Computed values

Task: estimate the SevenNet-l3i5 (machine-learned potential) result for Sn3GeO8 (space group Cmmm).
Answer: energy relative to the Pmm2 order -10.84 meV/atom

Q: What does hybrid DFT (HSE06) give for Pb4SSeTe2 (space group C2) (remark: doubtful: it includes the strain energy of another functional's geometry)?
A: The energy relative to the Pmm2 order is 2.658 meV/atom.

Q: What does DFT (r2SCAN) give for InGaAl2P3As (space group Amm2) (Amm2 configuration, 100% heteroatomic pairs) (remark: doubtful: it includes the strain energy of another functional's geometry)?
A: The energy relative to the Pmm2 order is -0.654 meV/atom.

Task: estimate the vdW-DF result for Ga4AsSb3 (space group Amm2) (Amm2 configuration, 42% heteroatomic pairs) (remark: doubtful: it includes the strain energy of another functional's geometry).
Answer: energy relative to the Pmm2 order 3.996 meV/atom

Q: What does LAK give for PdPtS2 (space group Pmmm) (Pmmm configuration, 67% heteroatomic pairs) (remark: doubtful: it includes the strain energy of another functional's geometry)?
A: The energy relative to the Pmm2 order is 0.228 meV/atom.

Q: What does optB88-vdW give for InGaAsSb (space group Pm) (remark: doubtful: it includes the strain energy of another functional's geometry)?
A: The energy relative to the Pmm2 order is 4.278 meV/atom.

Task: estimate the hybrid DFT (HSE06) result for ScBa2TaO6 (space group P4/mmm) (P4/mmm configuration, 33% heteroatomic pairs) (remark: doubtful: it includes the strain energy of another functional's geometry).
Answer: energy relative to the Pmm2 order 1.835 meV/atom

Task: estimate the MS2 result for Ga3AlAs4 (space group Amm2) (remark: doubtful: it includes the strain energy of another functional's geometry).
Answer: energy relative to the Pmm2 order -0.064 meV/atom